| compound | system | functional | remark | result |
|---|---|---|---|---|
| β-Si3N4(0001) with 6.0 NH2 and 6.0 NH per nm² | band of the Si-N stretch of NH2 bonded to Si (mixed with the motion of the slab's own bonds; 5 modes per cell) at the reacting site before the step N-H* + Hf(NMe2)4 → N-Hf(NMe2)3* + HNMe2, 1.5 nm² cell | GGA-PBEsol | not checked against measurements | infrared intensity (per cell, field normal to the surface) 82 km/mol |
| α-cristobalite SiO2(101) with 4.9 single silanols per nm² | band of the rock of CH3 bonded to C (mixed with the C-C stretch of CH3 bonded to C; 2 modes per cell) at the reacting site before the step O-Ru(EtCp)* + N2H4 → O-Ru(NHNH2)* + EtCpH (earlier: Ru(EtCp)(dmpd) binds at O-H and loses dmpd as Hdmpd; dmpd = 2,4-dimethylpentadienyl), 1.6 nm² cell | r2SCAN+rVV10 | not checked against measurements | infrared intensity (per cell, field normal to the surface) 1.8 km/mol |
| bare (110)-oriented Mo | band of the C-O stretch of O bonded to C and three Mo (one mode per cell) at the reacting site after the step W(CO)6 → W(CO)5* + CO*, 1.1 nm² cell | rev-vdW-DF2 | not checked against measurements; the product may have lower forms | infrared intensity (per cell, field normal to the surface) 0.2 km/mol |
| bare (111)-oriented Ir | band of the rock of CH2 bonded to C and Zn (mixed with the rock of CH3 bonded to C; one mode per cell) at the reacting site before the step ZnEt* → Zn* + Et* (earlier: ZnEt2 dissociates at its bond to Et), 1.0 nm² cell | r2SCAN+rVV10 | not checked against measurements; noisy force constants | infrared intensity (per cell, field normal to the surface) 0.3 km/mol |
| Si(110) slab with H atoms on the remaining surface sites | band of the bend of GeH bonded to Ge and two Si (mixed with the wag of AsH2 bonded to Ge; 2 modes per cell) at the reacting site after the step AsH3(g) → AsH2* + H* (at two bonded surface atoms (bare Ge and bare Ge)), 1.3 nm² cell | GGA-PBEsol | not checked against measurements; the product may have lower forms | infrared intensity (per cell, field normal to the surface) 5.2 km/mol |
| bare (111)-oriented Al | band of the symmetric Al-Mo stretch of Mo bonded to four Al and four Cl (mixed with the motion of the slab's own bonds; Al-Cl stretch of Cl bonded to Al and Mo; one mode per cell) at the reacting site before the step MoCl4* → MoCl3* + Cl* (earlier: MoCl5 dissociates at its bond to Cl), 1.1 nm² cell | rev-vdW-DF2 | not checked against measurements | infrared intensity (per cell, field normal to the surface) 0.3 km/mol |
| AlN(10$\bar{1}$0) surface with each top-layer Al capped by one OH and each top-layer N by one H | band of the Hf-Cl stretch of Cl bonded to Hf (2 modes per cell) at the reacting site after the step O-H* + HfCl4 → O-HfCl3* + HCl, 0.9 nm² cell | GGA-PBEsol | not checked against measurements; the product may have lower forms; less sure, as it couples to atoms that were held; rough, from few k-points | infrared intensity (per cell, summed over both in-plane directions) 150 km/mol |
| hydroxylated monoclinic HfO2(-111), with 2.3 terminal OH and 2.3 bridging OH per nm² | band of the Hf-O stretch of O bonded to three Hf and Si (mixed with the skeletal bend at Si bonded to two Cl, two O and Si; one mode per cell) at the reacting site after the step O-H* + Si2Cl6 → O-Si(SiCl3)Cl2* + HCl (SiCl3 = trichlorosilyl), 1.3 nm² cell | rev-vdW-DF2 | not checked against measurements; the product may have lower forms; less sure, as it couples to atoms that were held | infrared intensity (per cell, field normal to the surface) 2.0 km/mol |
| adsorbate-free α-Al$_{2}$O$_{3}$(0001) | band of the C-H stretch of CH3 bonded to Si (the higher in wavenumber of 2 such; one mode per cell) at the reacting site after the step SiMe3Cl → SiMe3* + Cl*, 1.4 nm² cell | r2SCAN+rVV10 | not checked against measurements; other bonds also changed, which the equation doesn't show; the product may have lower forms | infrared intensity (per cell, field normal to the surface) 2.3 km/mol |
| a-InGaZnO$_{4}$ terminated by OH at an areal density of 6.9 nm⁻² | band of the symmetric N-C stretch of CH2 bonded to C and N (mixed with the N-Si stretch of SiH2 bonded to N and O; rock of CH3 bonded to C; the lower in wavenumber of 2 such; one mode per cell) at the reacting site before the step O-H* + O-SiH2(NEt2)* → (O)2SiH2* + HNEt2 (earlier: SiH2(NEt2)2 binds at O-H and loses NEt2 as HNEt2), 1.2 nm² cell | GGA-PBEsol | not checked against measurements; one small patch, and a learned potential made the glass; rough, from few k-points | infrared intensity (per cell, summed over both in-plane directions) 0.9 km/mol |
| 2×1-reconstructed (100) face of germanium with one hydrogen atom chemisorbed on every dimer atom | band of the wag of CH2 bonded to C and N (mixed with the umbrella of CH3 bonded to C; one mode per cell) at the reacting site after the step Ge-H* + Hf(NEtMe)4 → Ge-NEtMe* + HfH(NEtMe)3, 1.3 nm² cell | GGA-PBEsol | not checked against measurements; the product may have lower forms; rough, from few k-points | infrared intensity (per cell, summed over both in-plane directions) 3.4 km/mol |
| bare (0001)-oriented Ru | band of the W-C stretch of C bonded to O and W (2 modes per cell) at the reacting site before the step W(CO)5* → W(CO)4* + CO* (earlier: W(CO)6 dissociates at its bond to CO), 1.0 nm² cell | r2SCAN+rVV10 | not checked against measurements | infrared intensity (per cell, field normal to the surface) 5.8 km/mol |
| bare (111)-oriented Rh | band of the C-C stretch of CH bonded to two C and Ru (the higher in wavenumber of 2 such; 2 modes per cell) at the reacting site after the step RuCp2 → Ru(C5H5)* + C5H5*, 1.0 nm² cell | GGA-PBEsol | not checked against measurements; the product may have lower forms | infrared intensity (per cell, field normal to the surface) 0.2 km/mol |
| bare InAs(110) | band of the symmetric Mo-O stretch of O bonded to In and Mo (one mode per cell) at the reacting site after the step MoO2Cl2 → MoO2Cl* + Cl*, 1.6 nm² cell | rev-vdW-DF2 | not checked against measurements; the product may have lower forms | infrared intensity (per cell, field normal to the surface) 0.0 km/mol |